| crystal | space group | case | functional | remark | substitution energy [eV] |
|---|---|---|---|---|---|
| Hf4S3Se4Te | P3m1 | Lu substituting for Hf (site 2 of 4), 1 in 12 | rVV10 | - | -0.10 |
| ScPd5Te | P4/mmm | I substituting for Te, 1 in 4 | r2SCAN | - | 1.28 |
| PdTl2 | I4/mcm | Pt substituting for Pd, 1 in 8 | PET-OMat-S (machine-learned potential) | - | 0.21 |
| Ba3SeO6 | No. 148 | Sr_{Ba} (6-fold site), 1 in 9 | r2SCAN | doubtful | -0.74 |
| SrCa8Mg4 | C2/m | Ta substituting for Ca (14-fold site), 1 in 16 | r2SCAN | - | 3.78 |
| Ti6ZnBi | No. 200 | Ge_{Bi}, 1 in 4 | PBEsol | - | -1.45 |
| Zr2Ni3CuGa2 | No. 156 | Sn_{Ga} (next to 3 Cu and 3 Ni), 1 in 8 | PET-MAD-S 1.6 (machine-learned potential) | - | 0.36 |
| Ba2BiNbO6 | No. 15 | Pb_{Ba} (site 2 of 2), 1 in 8 | PET-OMat-S+D3(BJ) (machine-learned potential) | - | 3.93 |
| BaCaIr2N2 | No. 115 | Sr_{Ca}, 1 in 4 | r2SCAN | - | 0.31 |
| Ga4AlAs5 | No. 82 | Sn_{Al}, 1 in 4 | PET-OMat-S+D3(BJ) (machine-learned potential) | - | 1.04 |
| La2ScRh4Si3 | No. 21 | Ag_{Rh} (site 2 of 3), 1 in 12 | r2SCAN+SOC | doubtful: it includes the strain energy of another functional's geometry | 2.28 |
| Fr2MoAgBr6 | No. 225 | Rb_{Fr}, 1 in 8 | HSE06 | doubtful: it includes the strain energy of another functional's geometry | 0.06 |
| LaAu5 | No. 191 | Ta_{La}, 1 in 6 | MACE-MPA-0 (machine-learned potential) | - | 3.93 |
| Mg2Cd3Zn3S8 | No. 6 | Cu_{Mg} (site 2 of 2), 1 in 4 | r2SCAN | - | 3.45 |
| Zn4STe3 | No. 38 | Se_{Te} (site 1 of 2), 1 in 12 | r2SCAN+SOC | doubtful: it includes the strain energy of another functional's geometry | -0.57 |
| Bi2Ge3O9 | P63/m | Ru substituting for Ge, 1 in 6 | PBEsol | doubtful: it includes the strain energy of another functional's geometry | 3.24 |
| Pd5AuIn3 | P63/mcm | Cu substituting for Pd (14-fold site), 1 in 20 | PBEsol | - | 0.76 |
| CuCr2Te4 | No. 141 | Fe_{Cu}, 1 in 4 | HSE06 | - | -0.21 |
| MgPbSe2 | C2/m | Br substituting for Se (next to 3 Mg and 3 Pb), 1 in 16 | SevenNet-l3i5 (machine-learned potential) | - | -0.51 |
| BaNbO3 | P63/mmc | Sb substituting for Nb, 1 in 8 | BLYP | doubtful: it includes the strain energy of another functional's geometry | 4.42 |
| Cu2MnGaSe4 | I-42m | Si substituting for Ga, 1 in 4 | MACE-MPA-0 (machine-learned potential) | - | 0.48 |
| LiCuAl2Se4 | No. 121 | Ge_{Al}, 1 in 8 | r2SCAN | - | 2.55 |
| LaCu2BiO2Se2 | No. 99 | In_{Bi}, 1 in 4 | HSE06 | doubtful: it includes the strain energy of another functional's geometry | 0.29 |
| MoP2 | No. 36 | Sb_{Mo}, 1 in 12 | SG4 | doubtful: it includes the strain energy of another functional's geometry | 5.17 |